At the harmonic transition-state theory on RPBE//rev-vdW-DF2 level, the reaction PH* → H* + P* on Rh(111) (remark: the saddle is mainly another motion than the bond's breaking) shows a log10 of the forward rate constant in s⁻¹ at 200 °C of 9.9, a log10 of the forward rate constant in s⁻¹ at 300 °C of 10.5, a log10 of the forward rate constant in s⁻¹ at 400 °C of 10.9 and a log10 of the reverse reaction rate per site in s⁻¹ at unit coverages and 300 °C of 5.7.
According to harmonic transition-state theory on RPBE//rev-vdW-DF2, Ru(OH)(ads) → RuO(ads) + H(ads) on the Ru(0001) surface has a log10 of the forward rate constant in s⁻¹ at 200 °C of -2.9, a log10 of the forward rate constant in s⁻¹ at 300 °C of -0.3, a log10 of the forward rate constant in s⁻¹ at 400 °C of 1.5 and a log10 of the reverse reaction rate per site in s⁻¹ at unit coverages and 300 °C of 0.8.
At the harmonic transition-state theory on optB88-vdW//rev-vdW-DF2 level, the splitting of surface-bound PO into adsorbed oxygen and phosphorus atoms on Co(0001) (remark: the same calculation in rev-vdW-DF2 missed its lab check on barriers) shows a log10 of the forward rate constant in s⁻¹ at 200 °C of 6.5, a log10 of the forward rate constant in s⁻¹ at 300 °C of 7.5, a log10 of the forward rate constant in s⁻¹ at 400 °C of 8.3 and a log10 of the reverse reaction rate per site in s⁻¹ at unit coverages and 300 °C of 5.0.
According to harmonic transition-state theory on r2SCAN+rVV10//rev-vdW-DF2, CCHCHO(ads) → CCHCO(ads) + H(ads) on the Ir(111) surface (remark: the same calculation in rev-vdW-DF2 missed its lab check on barriers) has a log10 of the forward rate constant in s⁻¹ at 200 °C of 7.5, a log10 of the forward rate constant in s⁻¹ at 300 °C of 8.5, a log10 of the forward rate constant in s⁻¹ at 400 °C of 9.3 and a log10 of the reverse reaction rate per site in s⁻¹ at unit coverages and 300 °C of 6.3.